Computed values

Formula, Space group, Theory, Electron effective mass [m_e]
VTl₂F₅, C2/c, r²SCAN+U, 19.00
BaO₆H₄, P1, r2SCAN, 1.10
NaK₄F₅, R3̄m, r2SCAN, 0.56
AsS2, P21, r²SCAN+rVV10, 0.66
Ho₂O₂S, P3̄m1, r2SCAN, 0.67
CaKBr₃, Pnma, r²SCAN+rVV10, 0.37
C₆H₁₀S, C2/c, r²SCAN+rVV10, 1.20
Rb2TeS4, C2/m, r²SCAN+rVV10, 1.10